Calculated properties

At the LDA level, Si substituting for Ga (site 5 of 6) in Ga6NP3As2 [Pm] (1 in 12) (remark: doubtful: it includes the strain energy of another functional's geometry) shows a substitution energy of 0.40 eV.
According to HSE, Ag2 Ba1 S3 Se1 V1 [P1] has a magnetic moment of 0.12 μB/atom.
According to r²SCAN, Br$_{\mathrm{I}}$ in H2 I1 Rb1 Se1 [Pmma] (1/8 substitution) has a lattice constant a of 10.11 Å, a lattice constant b of 5.243 Å, a lattice constant c of 6.306 Å, a mean distance from the doped site to its 2 nearest neighbours of 2.606 Å and a change in volume per atom of -1.001 %.
According to TM, the (1 1 0) surface plane of Ag1 Pd1 Zn2 [Fm$\bar{3}$m] (6.5 Å thick film) has a calculated band gap of 0.00 eV.
At the GGA-PBEsol level, a neutral Fe vacancy in MnFe2Rh9 [P4/mmm] (48-atom cell) (remark: not the ground state; doubtful) shows a net spin moment of the cell of 29.9 μB.
At the HSEsol level, Fe2 Pd7 [Fmmm] shows a density of states within about 0.2 eV of the Fermi level of 0.320 states/eV per atom, a spin polarisation near the Fermi level of -37.16 % and a largest spin moment on one atom of 3.803 μB.
At the GGA-PBEsol level, the (100) surface of Ni3Sb [I4/mmm] (3.7 Å film) shows a work function of 4.60 eV.
According to r²SCAN, substitutional sodium on the scandium site in rock-salt scandium monosulfide [Fm-3m, no. 225] (1 in 16) has a density of states within about 0.4 eV of the Fermi level of 0.490 states/eV per atom.
According to HISS, the (0 1 0) surface plane of Ge1 Mo1 Zr1 [Pnma] (5.3 Å thick film) (remark: doubtful: it includes the strain energy of another functional's geometry) has a surface energy of 2.70 J/m2.
According to r²SCAN, Sn$_{\mathrm{Si}}$ (next to 4 Hf and 4 Si) in hafnium disilicide [C2/c] (1/20 substitution) has a density of states within about 0.4 eV of the Fermi level of 0.247 states/eV per atom.
At the BEEF-vdW level, Co1 P1 Ta4 [P4/mcc] shows a density of states within about 0.4 eV of the Fermi level of 0.765 states/eV per atom.
According to GGA-PBEsol, Hg1 S4 Te1 Zn4 [Cm] has a calculated band gap of 0.00 eV.
At the WC level, Ti5In2Sb [I4/mmm] shows a density of states within about 0.2 eV of the Fermi level of 0.925 states/eV per atom.
At the r²SCAN level, V$_{\mathrm{Co}}^{0}$ (next to 6 Co, 1 Mo and 5 W) in Co3 Mo1 W2 [Pmm2] (36-atom supercell) shows a density of states within about 0.4 eV of the Fermi level of 1.083 states/eV per atom.
At the BEEF-vdW level, the (100) surface of Pd2Te2SeS [P21] (12.2 Å film) shows a density of states within about 0.2 eV of the Fermi level of 0.432 states/eV per atom.
According to LDA, the (311) surface of α-Sn [Fd-3m] (5.9 Å film, hydrogen-capped) has an electron affinity of 3.73 eV.
At the PET-MAD-S 1.6 (machine-learned potential) level, Cu1 Mg5 Rh6 [Immm] shows a shear modulus (Hill average) of 68.82 GPa, a Young's modulus (Hill average) of 175.2 GPa, a Poisson's ratio (Hill average) of 0.273, a longitudinal speed of sound in a polycrystal of 5.332 km/s, a transverse speed of sound in a polycrystal of 2.980 km/s and an elastic Debye temperature of 406.6 K.
At the MACE-MPA-0 (machine-learned potential) level, Fe substituting for Co in Co2HfSi2 [I4/mmm] (1 in 10) shows a substitution energy of 0.33 eV.
According to HSE, Y$_{\mathrm{Ag}}$ in orthorhombic silver aluminate (1/8 substitution) has a calculated widest gap near the Fermi level of 1.537 eV and a calculated gap between filled and empty levels of 1.170 eV. Experiment gives undoped AgAlO2 (orthorhombic β, Pna21) a band gap of 2.95 eV.
At the HISS level, the (1 0 1) surface plane of Mo4 Nb5 Ru1 [P4/mmm] (12.5 Å thick film) shows a calculated band gap of 0.00 eV.
At the HSE level, the (11-20) surface of NaIBr2 [P63/mmc] (9.2 Å film) shows a mean distance to the nearest neighbour of 2.768 Å, a distance between the film's outermost nuclei of 7.268 Å and a shortest distance between two atoms of 2.698 Å.
According to r²SCAN+D4, a neutral Ga vacancy (site 3 of 4) in Ga6N5P [R3] (24-atom cell, from the pure elements) (remark: doubtful: it includes the strain energy of another functional's geometry) has a formation energy of 4.83 eV.
At the MS-B86bl level, Pb$_{\mathrm{Bi}}$ in Au1 Bi1 Pd1 Pt1 [F$\bar{4}$3m] (1/8 substitution) (remark: doubtful) shows a density of states within about 0.4 eV of the Fermi level of 0.418 states/eV per atom.
According to rev-vdW-DF2, the (1 0 0) surface plane of C5 Hf4 Ti1 [I4/m] (10.8 Å thick film) has a density of states within about 0.2 eV of the Fermi level of 0.197 states/eV per atom.